r2SCAN predicts that Al2S6Zn3 in #5 (temperature: 300) has a lattice thermal conductivity along the most conductive direction at room temperature (BTE, r2SCAN) of 11.91 W/mK, a κL (avg., isotopically pure, 300 K, r2SCAN-BTE) of 11.07 W/mK, a proportion of heat-carrying phonon scattering due to four-phonon interactions in an r2SCAN BTE calculation at room temperature of 7.4 %, a Λ50 at room temperature (phonon BTE, r2SCAN) of 213.0 nm, a r2SCAN phonon thermal conductivity in the a direction at room temperature from Boltzmann transport theory of 11.12 W/mK and a κph(300 K) parallel to b from the Peierls–Boltzmann equation at the r²SCAN level of 9.88 W/mK.
r²SCAN+rVV10 gives Sc2Si in #62 a shear modulus μ of 51 GPa and an elastic modulus of 128 GPa.
phonons alone in r²SCAN, at 300 K gives N5Sc8 in #166 an electron λ_mfp (300 K, r2SCAN, any SOC correction applied) of 6.4 nm and a phonon contribution to the electrical resistivity at room temperature of 34.92 μΩ-cm.
r2SCAN gives La2CuInSe5 in Pnma a magnetic moment of 0.00 μ_B/atom.
HSE06 gives CaMo2O4 in Fd-3m (temperature: 300) a relative weight of the four-phonon channel in the scattering of phonons that carry heat, from HSE06-based Boltzmann transport at room temperature of 5.6 % and a phonon mean-free-path at a normalised accumulated thermal conductivity of 0.5 at room temperature (Peierls–Boltzmann equation, HSE06) of 1.7 nm.
r²SCAN+rVV10 gives the (10-12) facet of SrTl2 in #194 a surface energy σ of 0.66 J m-2.
r²SCAN+DMFT at 600 K, paramagnetic, with an assumed rate for phonons predicts that CuNi3O6 in #65 has a DMFT resistivity at 600 K of 231 μΩ-cm.
r2SCAN predicts that CrPt5 in Cmmm has a magnetic moment of 0.00 μ_B/atom.